Simulation summary

BEEF-vdW gives a (11-20)-oriented surface of BeZn2SeTe2 [#156] (4.1 Å thick film) (remark: doubtful: it includes the strain energy of another functional's geometry) a specific surface energy of 0.24 J m-2.

BLYP gives HfZr2MoC4 [R3m] (remark: doubtful: it includes the strain energy of another functional's geometry) a formation energy per atom of -0.80 eV per atom.

r2SCAN+SOC predicts that a Ti dopant on a Zr site (Ti_Zr) in Zr2PtSi2 [#12] (substituted fraction x = 1/14) has a density of electronic states g(E) within roughly 0.4 eV on either side of the Fermi level of 0.518 states/eV per atom.

PET-OMAD-S (machine-learned potential) predicts that an As dopant on a Sb site (As_Sb) (site 1 of 3) in In8P5Sb3 [#1] (substituted fraction x = 1/6) has a substitution energy E_sub of -0.38 eV.

r2SCAN-L gives a Ta dopant on a Ti site (Ta_Ti) (12-fold site) in Ti5Se4 [#87] (substituted fraction x = 1/15) a density of electronic states g(E) within roughly 0.4 eV on either side of the Fermi level of 0.735 states/eV per atom.

hybrid DFT (HSE06) predicts that a P dopant on a Se site (P_Se) (site 4 of 4) in W3ReSe8 [#44] (substituted fraction x = 1/16) (remark: doubtful: it includes the strain energy of another functional's geometry) has a substitution energy E_sub of -0.11 eV.

SevenNet-l3i5 (machine-learned potential) gives Mn substituting for Si in Ge3Si [R-3] (1 in 16) a substitution energy E_sub of 1.01 eV.

DFT (r2SCAN) predicts that a Pb dopant on an In site (Pb_In) in HfTi2In [#123] (substituted fraction x = 1/8) has a cell length a of 4.271 Å, a unit-cell edge length c of 4.212 Å, an average distance from the dopant site to its 12 nearest neighbors of 3.021 Å and a volumetric strain based on volume per atom of 0.297 %.

hybrid DFT (HSE06) predicts that a (10-10)-oriented surface of BaSr [#164] (3.7 Å thick film) (remark: doubtful) has a density of electronic states g(E) within roughly 0.2 eV on either side of the Fermi level of 1.637 states/eV per atom.

r2SCAN+D3(BJ) gives neutral antisite In on the Se sublattice (In_Se) (site 1 of 4) in InGaSe2 [#187] (48-atom simulation cell) a mean outward displacement of first-shell atoms from the defect site of -0.150 Å and a maximum host-atom displacement Δr_max of 0.369 Å.

DD-r2SCANH gives GaAl4PSb4 [Cm] a theoretical width of the largest electronic gap close to EF of 1.169 eV and a theoretical occupied-unoccupied gap of 1.169 eV.

DFT (r2SCAN) gives a (110)-oriented surface of Sc2CoIn [#123] (4.5 Å thick film) a specific surface energy of 1.36 J m-2.